{"compound": "Cs2MgGe4", "space_group": "F-43m, #216", "method": "hybrid DFT (HSE06)", "calculated min. direct gap [eV]": 1.72}
{"compound": "Ti2TcO6", "space_group": "Pnnm, #58", "method": "hybrid DFT (HSE06)", "calculated min. direct gap [eV]": 2.76, "mass per unit volume [g/cm3]": 5.08, "formation energy ΔE_cp relative to the most competing phases [meV/atom]": 24}
{"compound": "ZrSi2S6", "space_group": "P2/m", "method": "r2SCAN+D4", "calculated min. direct gap [eV]": 1.34}
{"compound": "KNaRuO4", "space_group": "Pnna, #52", "method": "hybrid DFT (HSE06)", "calculated min. direct gap [eV]": 2.45}